Calculated properties

Zn (0001) deposited on Al-ended Ti<sub>2</sub>AlC (0001) was studied in r²SCAN+rVV10, where its adhesion energy W<sub>ad</sub> (capped at twice the metal's surface energy) equals 1.28 J m-2.

Within r²SCAN+rVV10, Sb(0001) on MoSi2(110) (molybdenum disilicide structure) is found to have an adhesion energy W<sub>ad</sub> (capped at twice the metal's surface energy) of 0.72 J m-2.

Within r²SCAN+rVV10, Sb(0001) on PdSi(011) (MnP structure) is found to have an adhesion energy W<sub>ad</sub> (capped at twice the metal's surface energy) of 0.43 J m-2.

Bi(0001) on Pt2Si(112) (ThH2 structure) was studied in r²SCAN+rVV10, where its adhesion energy W<sub>ad</sub> (capped at twice the metal's surface energy) equals 0.73 J m-2.